Simulation summary

1. tetragonal SrTiO<sub>3</sub> (I4/mcm, No. 140), defect pair of aluminum on the titanium site and fluorine on the oxygen site, charge +1, spin 1/2, on the O site with 4 Sr and 2 Ti at a mean 2.49 Å, about C1 symmetry, nucleus: Sr with 11 O at 2.68 to 2.82 Å and 1 F at 2.94 Å, 2.72 Å from the atom with the most spin: DD-PBE0 on HSE06 geometries (remark: some of the distortion may be the host's own; the sign means little, as η is near 1) C<sub>Q</sub>(⁸⁷Sr) 13.4 MHz